Calculations on NiCo3MoV in C2 with PBE yield a heat of formation of 0.0 eV atom⁻¹.
Calculations on Sb4Se2STe3 in C2/m with SevenNet-l3i5 (machine-learned potential) yield a heat of formation of -0.2 eV atom⁻¹.
With PBE, we obtain for ScInAl2N4 in P2/m (remark: doubtful: it includes the strain energy of another functional's geometry) a heat of formation of -0.9 eV atom⁻¹.
Calculations on CoNaCs2F6 in R-3m with r2SCAN yield a heat of formation of -2.8 eV atom⁻¹.
With LDA, we obtain for PtS2 in Pa-3 (remark: doubtful: it includes the strain energy of another functional's geometry) a heat of formation of -0.3 eV atom⁻¹. In the lab, PtS2 (CdI2 type, P-3m1) shows a formation enthalpy of -26.7 kcal/mol (298 K).
With WC, we obtain for PbTaSi2C2Ge2 in P2 (remark: doubtful: it includes the strain energy of another functional's geometry) a heat of formation of 0.5 eV atom⁻¹.
Calculations on Sn3Se2Te in P-3m1 with r2SCAN yield a heat of formation of -0.4 eV atom⁻¹.
With PET-OMat-S (machine-learned potential), we obtain for Co4Ru3 in C2/m a heat of formation of 0.2 eV atom⁻¹.
With PBE, we obtain for MoW2Si6 in Fmmm (remark: doubtful: it includes the strain energy of another functional's geometry) a heat of formation of -0.4 eV atom⁻¹.
With PBE+D3(BJ), we obtain for Mo3SeS5 in Cm a heat of formation of -1.0 eV atom⁻¹.
With PET-MAD-S 1.6+D3(BJ) (machine-learned potential), we obtain for AlInN2 in P3m1 a heat of formation of -0.8 eV atom⁻¹.
Calculations on Cs2NF in Imm2 with PBEsol yield a heat of formation of -0.4 eV atom⁻¹.
With PBEsol, we obtain for Zn2Ca3SrN4 in Amm2 a heat of formation of -0.7 eV atom⁻¹.
Calculations on GeSi5 in Imm2 with SCAN (remark: doubtful: it includes the strain energy of another functional's geometry) yield a heat of formation of 0.0 eV atom⁻¹.
With LDA, we obtain for Zr2CN in R-3m (remark: doubtful: it includes the strain energy of another functional's geometry) a heat of formation of -1.6 eV atom⁻¹.
With optB88-vdW, we obtain for NiIr2RuSi8 in Cmmm (remark: doubtful: it includes the strain energy of another functional's geometry) a heat of formation of -0.3 eV atom⁻¹.